Formula  Symmetry  Method  Surface energy [J/m2]
Sc2TaB6(11-26) surface  No. 191  DFT (r2SCAN)  2.93
LiLaMg2(001) surface  No. 129  DFT (r2SCAN)  0.74